With RPBE//rev-vdW-DF2, we obtain for Al(C2H5)3F* + TaF4* -> Al(C2H5)2F* + Ta(C2H5)F4* on Al-terminated Al3Ta (110) (remark: the saddle is only one stage's, and another may be higher; DFT didn't follow the whole path) an ETS − EIS, with the reactants adsorbed separately as the initial state of 0.82 eV.
Calculations on the reaction Rh(Me-amd)(CO)2(g) + N2H4(g) → Rh(s) + 4 HCN(g) + 2 CO(g) + 9/2 H2(g) (Me-amd: N,N'-dimethylacetamidinate) with rev-vdW-DF2 (remark: this method missed its lab check, putting depositions too far uphill) yield a reaction energy from total electronic energies of 7.29 eV, a ΔG_rxn (200 °C, each gas at 1 bar) of 0.37 eV, a ΔG_rxn (300 °C, each gas at 1 bar) of -0.79 eV and a ΔG_rxn (400 °C, each gas at 1 bar) of -1.96 eV.
Calculations on the gas-phase ligand exchange SiCl4 + Al(CH3)3 → SiCl3CH3 + Al(CH3)2Cl with transition-state theory with Eckart tunneling on CCSD(T)//ωB97X-D3(BJ) (remark: not checked against measurements) yield a log10 of the bimolecular rate constant in cm³/(molecule·s) at 100 °C (high-pressure limit) of -26.9, a log10 of the bimolecular rate constant in cm³/(molecule·s) at 200 °C (high-pressure limit) of -24.4, a log10 of the bimolecular rate constant in cm³/(molecule·s) at 300 °C (high-pressure limit) of -22.7 and a log10 of the bimolecular rate constant in cm³/(molecule·s) at 400 °C (high-pressure limit) of -21.5.
Calculations on B on Ge's site in α-quartz GeO2 [P3121] (in its lowest form at each charge) with DFT (r2SCAN) (remark: the supercell may bias an open shell's anisotropy; not checked against measurements) yield a strain derivative of the formation energy in charge state 0 under tensile biaxial strain in the (001) plane of 28 meV/%, a rate of change of the formation energy with uniaxial-stress tensile strain along [100], q = 0, lowest value over orientations of -1 meV/% and a maximum ∂E_form/∂ε over orientations, uniaxial tension along [100] with lateral relaxation, charge state 0 of 24 meV/%.
Calculations on phenol adsorbed on bare Ir(111) (molecular adsorption, coverage 0.98 nm⁻²) with r2SCAN+rVV10 (remark: this method missed its lab check) yield an adsorption energy, negative when adsorption is favourable of -2.49 eV.
Calculations on the reaction O-H* + TiCl4 → O-TiCl3* + HCl on model SiOCH: methylated a-SiO2, 2.8 Si-CH3 nm⁻², 1.4 OH nm⁻² (supercell area 1.45 nm², p_gas = 10 Pa) with transition-state theory on r2SCAN+rVV10 (remark: this method missed its lab check on sticking probabilities; one patch of a glass that a learned potential made; the slab may have a lower form) yield a log10 of the site-normalised net rate (s⁻¹) at 150 °C, parallel reactions not considered of 0.4, a log10 of the site-normalised net rate (s⁻¹) at 250 °C, parallel reactions not considered of 0.3, a log10 of the site-normalised net rate (s⁻¹) at 350 °C, parallel reactions not considered of 0.3 and a log10 of the site-normalised net rate (s⁻¹) at 450 °C, parallel reactions not considered of 0.2.
Calculations on the removal of one surface atom as ZnCl2(g) on initially bare wurtzite ZnO(10-10) with 1.5 × 10¹⁴ O cm⁻² each replaced by 2 Cl (cell area 1.34 nm²) with rev-vdW-DF2//r2SCAN+rVV10 (remark: not checked against measurements; an upper bound) yield an energy of removal at the most favourable site found, using surface ligands where any are needed of 3.30 eV.
Calculations on the Mg interstitial in ordered Hf0.5Zr0.5O2 [P-1] (chemically ordered alloy, growth conditions giving the lowest formation energy, Δμ(Mg) = -0.53 eV with respect to elemental Mg) with r2SCAN with HSE06 band edges (remark: a lower state may be missing; not checked against measurements) yield an E_f(q = +2, EF = E_VBM) of -5.51 eV, an E_f(q = +1, EF = E_VBM) of -0.87 eV and a defect formation enthalpy with the Fermi energy at midgap of -0.13 eV.
Calculations on H2O + Ge(OH)3(SGeH3) → Ge(OH)4 + SH(GeH3) (in water) (un-ionized molecules at 1 M in pure water, without explicit solvation) with PBE0-D3(BJ)/SMD//B3LYP-D4 (remark: checked against only a few measurements) yield a free energy of reaction ΔGr (T = 25 °C) of 8.8 kJ/mol.
Calculations on one Ni atom on free-standing pristine monolayer h-BN, at 6% biaxial tension (where it lands) with r2SCAN+rVV10 yield a Bader effective charge of Ni, positive for electron loss of 0.21 e, a Hirshfeld-partitioned spin magnetization on Ni of 0.00 μ_B, a net spin moment of 0 μ_B, a d_min(Ni–N) of 1.81 Å and a d_min(Ni–B) of 2.27 Å.
Calculations on the reaction Hf(MeCp)2Me(OMe) → Hf(MeCp)2(OMe)* + Me* (Hf(MeCp)2Me(OMe) = methoxo(methyl)bis(methylcyclopentadienyl)hafnium) at a full inhibitor layer of 3-hexyne (bound by hexyne → C6H9* + ½ H2; 3.2 per nm²), less one molecule per cell, on bare Ru(0001) surface (supercell area 1.57 nm², p_gas = 10 Pa) with transition-state theory on rev-vdW-DF2//r2SCAN+rVV10 (remark: not checked against measurements; an unconfirmed saddle; with estimated vibrations) yield a base-10 logarithm of the unimolecular rate constant from the adsorbed state in s⁻¹ at 250 °C of -5.1.
Calculations on the band of the symmetric Si-Cl stretch of Cl bonded to Si (one mode per cell) at the reacting site after the step SiCl2(g) + Cl* → SiCl3* (at a surface Si atom) on Si(110):Cl (simulation cell of 1.3 nm²) with rev-vdW-DF2 (remark: not checked against measurements; the product may have lower forms) yield an IIR per cell (E ⊥ surface) of 37 km/mol.